Computed values

Task: estimate the r2SCAN result for a Sc(Ag) center in delafossite silver indium oxide (1 in 7).
Answer: energy of substitution -2.45 eV

Task: estimate the LDA result for ZrCaP2 [R3m] (remark: doubtful: it includes the strain energy of another functional's geometry).
Answer: formation energy -1.26 eV/atom

Task: estimate the r2SCAN result for a V(C)⁰ center (next to 6 W) in W3Ta3C2N4 [P3m1] (48-atom cell).
Answer: D(E) averaged from about 0.4 eV below to about 0.4 eV above E_F 0.198 states/eV per atom

Q: What does HSE12s+SOC give for a (010)-oriented Mo3Ti2Si4 surface [P2_1/c] (13.2 Å film)?
A: The E_vac − E_F is 3.96 eV.

Q: What does LDA give for a V(Sn)⁰ center in a sheet of SnCu2Cl6 (36-atom cell, from the pure elements) (remark: doubtful: it includes the strain energy of another functional's geometry)?
A: The defect formation energy is 3.13 eV.

Q: What does B1WC give for InGaTe2 [P3m1]?
A: The calculated widest DOS gap near the Fermi level E_F is 0.976 eV and the calculated energy gap between occupied and unoccupied states is 0.976 eV.

Q: What does r2SCAN give for Fe substituting for Si in Cr3Si [Pm-3n] (1 in 8)?
A: The a is 4.484 Å, the average bond length at the dopant site (12 nearest neighbors) is 2.509 Å and the relative variation of the volume per atom is 0.271 %.

Task: estimate the HSE06 result for a (110)-oriented Mo2V9 surface [C2/m] (4.0 Å film).
Answer: E_vac − E_F 3.90 eV

Q: What does HSE06 give for Cu3Au5 [P4/mmm]?
A: The calculated band gap is 0.00 eV.

Task: estimate the PBEsol result for the (100) surface of CuO [I4/m] (6.8 Å film).
Answer: E_vac − E_F 4.78 eV
When CuO (tenorite, C2/c) is measured, the work function is 5.3 eV.

Task: estimate the r2SCAN result for a 2D form of Si2Se.
Answer: calculated widest DOS gap near the Fermi level E_F 0.268 eV and calculated energy gap between occupied and unoccupied states 0.268 eV

Task: estimate the HSE06+D3(BJ) result for a 2D form of Mo3NbS4Se4 [Cm] (2 layers).
Answer: D(E) averaged from about 0.2 eV below to about 0.2 eV above E_F 0.208 states/eV per atom

Task: estimate the PET-OMat-S+D3(BJ) (machine-learned potential) result for a neutral Ar interstitial in TlGaO2 [Ima2] (32-atom cell, from the pure elements).
Answer: defect formation energy 3.65 eV

Task: estimate the PBEsol result for a (110)-oriented Au3TiMg2 surface [P4/mmm] (4.5 Å film).
Answer: surface formation energy 1.18 J m⁻²

Q: What does r2SCAN give for a (010)-oriented Cs2SiH2F4 surface [C2/m] (5.9 Å film)?
A: The surface formation energy is 0.37 J m⁻².

Q: What does r2SCAN+D3(BJ) give for a S(I) center (2-fold site) in polonium(IV) iodide [P-1] (1 in 24)?
A: The net spin magnetic moment per cell is 1 μ_B and the largest local magnetic moment (spin contribution) is 0.484 μ_B.